DFT results

1. uranium trialuminide (Pm-3m, #221), uniaxial strain ∥ [001]: +2.25%, transverse dimensions constant: PBEsol+SOC (remark: not the ground state) magnetic moment 0.45 μB/atom
2. Ca4Co3Ir3Pb2 (R-3m), +3% biaxial strain in the (0001) plane: LDA magnetic moment 0.31 μB/atom